{"formula": "a Ge dangling bond (backed by two Ge and one O) with added F near the interface of GeO2 on Ge(001)", "case": "0.8 Å into the Ge from interface 1", "xc": "HSE", "remark": "one site in one model; the site was built around H, so may be tight; a lower structure may be missing; not checked against measurements", "passivation reaction energy (negative if exothermic) exchanging atoms with F2 molecules (Fermi level at mid-gap of Ge) [eV]": -3.66, "passivation reaction energy (negative if exothermic) from HF, releasing 1/2 H2 (Fermi level at mid-gap of Ge) [eV]": -0.75}
{"formula": "iron at the coincidence-lattice interface of copper (111) with the (0001) face of β-phase Si3N4", "case": "1 solute per 0.50 nm², 9:1 surface unit cell match, twist angle 0°, Si3N4 strain -0.3% and -0.3%", "xc": "RPBE", "remark": "not checked against measurements; an idealized interface, with no sites tried inside the Si3N4", "segregation energy from a substitutional site in bulk Cu (negative if bound) (most stable site) [eV]": -0.46}